DFT results

According to PBEsol, Ir3Co2 (I4/mmm) has an atomic volume of 12.6 Å³/atom.

At the PBEsol level, VPt (Cmmm) shows a theoretical density of 14.69 g/cc, a mean NN distance of 2.534 Å, a length of lattice vector a of 6.225 Å, a unit cell dimension b of 6.620 Å, a lattice constant c of 2.700 Å and an avg. NN distance at the Pt site (13 neighbors) of 2.763 Å.

According to r2SCANh, PtS<sub>2</sub> (P6<sub>3</sub>mc) has a calculated direct band gap of 1.790 eV.

According to HSE06, ScNbMoGa (P4mm) (+1% biaxial strain in the (110) plane) (remark: without LO-TO splitting) has a maximum zone-center phonon frequency (no LO-TO splitting) of 275 cm^-1.

At the GAM level, AgIn<sub>3</sub>P<sub>2</sub>Te<sub>2</sub> (P-4m2) (remark: without LO-TO splitting) shows a maximum zone-center phonon frequency (no LO-TO splitting) of 285 cm^-1.

At the r2SCAN level, CuAl (Pm-3m) (+2.4% biaxial strain in the (001) plane) shows a lowest optical phonon frequency at Γ (imaginary shown as negative) of 256.4 cm^-1.

At the r2SCAN level, Rb3TaSeTe3 (R3m) shows a lowest optical phonon frequency at Γ (imaginary shown as negative) of 35.30 cm^-1, an average ε<sub>∞</sub> of 4.230 and a polarization-averaged long-wavelength refractive index of 2.057.

At the r2SCAN level, AuGeAs<sub>2</sub> (C2/m) (remark: without LO-TO splitting) shows a maximum zone-center phonon frequency (no LO-TO splitting) of 254 cm^-1.

At the SevenNet-0 (machine-learned potential) level, NiPd<sub>2</sub>O<sub>4</sub> (Cmmm) (remark: doubtful: the cell and its end members may not have kept one structure) shows a formation energy referenced to the Cmmm phases of Ni<sub>3</sub>O<sub>4</sub> and Pd<sub>3</sub>O<sub>4</sub> of 8.231 meV per atom.

According to SevenNet-0 (machine-learned potential), YZrSn (P4/nmm) (lattice parameters set to YZrBi values) (remark: without LO-TO splitting) has a maximum zone-center phonon frequency (no LO-TO splitting) of 121 cm^-1.

At the PBEsol level, CoSb<sub>2</sub> (I4/mcm) shows an atomic volume of 18.7 Å³/atom.

At the PET-OMat-S+D3(BJ) (machine-learned potential) level, Al5N2P2As (Imm2) shows an atomic volume of 15.9 Å³/atom.

At the MACE-MPA-0 (machine-learned potential) level, Nb<sub>3</sub>C<sub>2</sub> (P4/mbm) (remark: without LO-TO splitting) shows a maximum zone-center phonon frequency (no LO-TO splitting) of 564 cm^-1.

At the PBEsol level, Sc2HfIr2 (P-3m1) (+0.75% uniaxial strain along [11-20]) shows an atomic volume of 19.4 Å³/atom.

At the PET-MAD-S 1.6 (machine-learned potential) level, cubic V<sub>3</sub>Si (uniaxial ε_[110] = -3%, ε<sub>⊥</sub> = 0) shows a strain energy of 11.06 meV per atom and an applied uniaxial stress (σ > 0 for tension) of -9.369 GPa.

At the r2SCAN level, NaCuAl<sub>2</sub>O<sub>4</sub> (R-3m) (SL with (m, n) = (1, 1)) shows a theoretical density of 4.573 g/cc, a mean NN distance of 2.020 Å, a length of lattice vector a of 2.835 Å, a lattice constant c of 32.02 Å, an average nearest-neighbor distance around Na (CN = 6) of 2.315 Å and an average nearest-neighbor distance around Cu (CN = 6) of 2.365 Å.